Q: What does r²SCAN+rVV10//rev-vdW-DF2 give for the decomposition of adsorbed BC to B and C adatoms on the Rh(211) facet (remark: not checked against measurements; the slab's lower magnetic state isn't used)?
A: The reaction energy (each species adsorbed separately) is -0.92 eV.

Q: What does ωB97M-V//r²SCAN+rVV10 give for Zn(acac)2 adsorbed on α-cristobalite SiO2(101) with 4.9 single silanols per nm² (undissociated, 0.61 molecules/nm²) (remark: the same calculation in r2SCAN+rVV10 missed its lab check)?
A: The adsorption energy (negative if bound) is -1.31 eV.

Task: estimate the r²SCAN+rVV10 on rescaled rev-vdW-DF2 geometries result for substitutional P at a site 2.2 Å below the W(110) surface (remark: the same calculation in rev-vdW-DF2 missed its lab check on pure metals).
Answer: substitution energy (P taken from gaseous PH3 minus 3/2 H2, W returned to solid W) 1.52 eV and segregation energy (from the like site 4.4 Å deep, negative if this site is favored) 0.17 eV

Task: estimate the B2GP-PLYP-D3(BJ)//ωB97X-D3(BJ) result for the reaction Nb(NH2)3(g) → Nb(NH2)2(g) + NH2(g) (remark: not checked against measurements).
Answer: bond dissociation energy at 0 K 3.93 eV

Task: estimate the DFT-HSE06 result for a defect pair of a silicon vacancy defect and a nitrogen vacancy defect (Vac_Si–Vac_N) in sinoite (Si2N2O) (most favourable atomic arrangement for each defect charge) (remark: not checked against measurements).
Answer: transition level above valence band (+1/0) 0.95 eV, pressure coefficient of the transition level's height above the valence band (+1/0) -2 meV/GPa and pressure coefficient of the transition level's depth below the conduction band (+1/0) 59 meV/GPa

Task: estimate the HSE06 ΔSCF on r²SCAN+rVV10 geometries result for a Cl atom (in Cl3Hf; bonded to Hf, and to Cu of the surface; one of 2 alike) of the adsorbed product of the step HfCl4 → HfCl3* + Cl* on clean Cu2O(111) (coverage 0.81 × 10¹⁴ cm⁻²) (remark: its lab check passed, but had no case like this; another termination may be more stable; the surface is metastable, as it has a lower form; the product may have lower forms; less sure, as electrons probably drifted into a level that the hole pulls down).
Answer: core-level Cl 2p3/2 binding energy (from the vacuum level of the adsorbate-free surface, calibrated to one measured line) 204.19 eV

Task: estimate the ωB97M-V//ωB97X-D3(BJ) result for SnCl⁻ formation by electron attachment to gas-phase SnCl2 with loss of a neutral chlorine atom (remark: not checked against measurements).
Answer: thermochemical threshold energy at 0 K 2.61 eV

Q: What does r²SCAN+rVV10 give for the ligand transfer F* + SiCl4 → Cl* + SiFCl3, which hands Cl to a top La atom (originally bonded to 9 F; already with 1 Cl in place of as many F) on LaF3(0001) (1.33 nm² cell) (remark: this method missed its lab check on barriers; other bonds change too; the barrier may be largely the molecule's release from another site)?
A: The activation barrier (from the adsorbed state) is 0.41 eV, the transition-state energy (relative to the separated reactants) is -0.24 eV, the reverse barrier (from the adsorbed products) is 1.02 eV and the overall barrier (largest rise from any state to a later one, desorption included) is 0.65 eV.